DFT results

- Sr2IrO5 in Pna2_1, #33: DFT-r2SCAN heat of formation -2.07 eV atom⁻¹
- CrTeI in Pmmn, #59: r2SCAN+rVV10 heat of formation -0.53 eV atom⁻¹
- H2O in Cmc21: HSE06+D3 heat of formation -1.10 eV atom⁻¹; vs observed: H2O (ice, P63/mmc): formation enthalpy -292.72 kJ/mol (298 K)
- Au2MoS4 in P2_1/m, #11: r2SCAN+rVV10 heat of formation -0.39 eV atom⁻¹